Calculated properties

Ga$_2$SbBi (I$\bar{4}$2d), Sn dopant on a Bi site, 1/8 substitution | DFT-PBE (remark: doubtful) | substitutional energy 0.12 eV
potarite (PdHg) (P4/mmm), Al substituting for Hg, 1 in 16 | DFT-PBEsol | substitutional energy -1.11 eV
rhombohedral graphite (carbon), N on a lattice site, 1/32 substitution | rev-vdW-DF2 | substitutional energy 0.78 eV
Mg$_4$P$_2$Se (P4/mmm), Cl dopant on a Se site, 1/4 substitution | DFT-PBE (remark: doubtful: it includes the strain energy of another functional's geometry) | substitutional energy -1.00 eV
CdCr$_2$Se$_4$ (cadmium selenochromite) (I4$_1$/amd), Ti dopant on a Cr site, 1/8 substitution | DFT-PBEsol | substitutional energy -1.34 eV
TiMoC2 (R-3m), Cl substituting for C, 1 in 14 | PET-OMat-S (machine-learned potential) | substitutional energy 0.92 eV
cubic trimagnesium diphosphide, Ge dopant on a P site (site 1 of 2), 1/16 substitution | revTPSS (remark: doubtful: it includes the strain energy of another functional's geometry) | substitutional energy 2.48 eV
Al2GaInN4 (Cm, #8), point defect Si_Al (site 2 of 4), 1 in 8 | DFT-PBEsol | substitutional energy 1.75 eV
Cd2HgTe3 (Pm), Zn substituting for Cd (site 4 of 4), 1 in 8 | DFT-PBEsol | substitutional energy 0.03 eV
magnesium cadmium zinc oxide (MgCdZnO$_3$) (Imm2), Cu dopant on a Cd site, 1/5 substitution | SevenNet-l3i5 (machine-learned potential) | substitutional energy 1.50 eV
TaWMoP3 (P3m1), As substituting for P (next to 3 Ta and 3 W), 1 in 12 | SevenNet-l3i5 (machine-learned potential) | substitutional energy 1.17 eV
FeB-type TiSi (Pnma), As substituting for Si, 1 in 16 | PET-OMAD-S (machine-learned potential) | substitutional energy 0.28 eV
WGeSi (C2/m), As substituting for Ge, 1 in 12 | SevenNet-l3i5 (machine-learned potential) | substitutional energy 0.60 eV
barium calcium fluoride (BaCaF$_4$) (R$\bar{3}$m), Na dopant on a Ba site, 1/4 substitution | DFT-PBE | substitutional energy 6.13 eV
MoWSTe$_3$ (P3m1), Sc dopant on a Mo site, 1/4 substitution | MACE-MPA-0 (machine-learned potential) (remark: doubtful: it includes the strain energy of another functional's geometry) | substitutional energy -0.64 eV
intermetallic Be$_2$Ir$_4$GaAl (R$\bar{3}$m), Ge dopant on an Al site, 1/4 substitution | MACE-MPA-0 (machine-learned potential) | substitutional energy 1.38 eV